DFT results

TaCo2Ga (Fm-3m) / MS-B86bl / N(E) within ~0.2 eV of E_F 0.204 states/eV per atom / average Fermi velocity 4.823 10⁵ m/s / spin polarisation of the electronic states near the Fermi level 99.99 % / largest on-site spin moment 1.092 μ_B
TaPt (101) (No. 123), 13.8 Å film / HSE06 hybrid DFT / N(E) within ~0.2 eV of E_F 0.483 states/eV per atom